a free pair of neutral neon and chlorine atoms (lowest potential curve found, separated-atom asymptote set to zero) was studied in scalar-relativistic Hartree-Fock (remark: not checked against measurements), where its interatomic potential energy U(r) at r = 1.5 Å equals 7.076 eV, its interatomic potential energy U(r) at r = 1.6 Å equals 5.037 eV, its interatomic potential energy U(r) at r = 1.8 Å equals 2.496 eV, its interatomic potential energy U(r) at r = 2 Å equals 1.211 eV, its interatomic potential energy U(r) at r = 2.2 Å equals 0.578 eV and its interatomic potential energy U(r) at r = 2.4 Å equals 0.271 eV.